Simulation summary

Within r2SCAN, the Nb5N6 (10-12) surface (P63/mcm) is found to have an E_surf of 2.0 J m-2.
The (001) surface of Rb2VSe3 (Cmcm) was studied in r²SCAN+rVV10, where its E_surf equals 0.3 J m-2.
the LiAsO3 (21-31) surface (R3c) was studied in r2SCAN (remark: may be polar), where its E_surf equals 0.9 J m-2.
Within r²SCAN+rVV10, the Sn3Zn2CdN6 (100) surface (I-4) is found to have an E_surf of 1.6 J m-2.
the NbCuS3 (102) surface (Pnma) was studied in r2SCAN, where its E_surf equals 0.3 J m-2.
the Zn2MgTe3 (010) surface (Cc) was studied in r2SCAN, where its E_surf equals 0.3 J m-2.
the PtLaP (11-22) surface (P-6m2) was studied in r2SCAN, where its E_surf equals 1.1 J m-2.
Within r2SCAN, the ReAuN2 (10-12) surface (P63/mmc) is found to have an E_surf of 2.1 J m-2.
The (211) surface of La8GaAl7O24 (Pm-3m) was studied in r2SCAN, where its E_surf equals 1.9 J m-2.
the PoO2 (110) surface (Fm-3m) was studied in r²SCAN+rVV10, where its E_surf equals 0.8 J m-2.
Within PBEsol, the InRuThH2 (10-13) surface (P63/mmc) is found to have an E_surf of 1.2 J m-2.
Within r2SCAN, the (213) surface of Pd2CuGa (I4/mmm) is found to have an E_surf of 1.6 J m-2.